First-principles data

Within r2SCAN+rVV10, the (331) surface plane of ZrAu2Zn [Fm-3m] is found to have a specific surface energy of 1.66 J m⁻².
The (101) surface of Zr2Ir2Cd [Immm] was studied in r²SCAN, where its specific surface energy equals 1.67 J m⁻².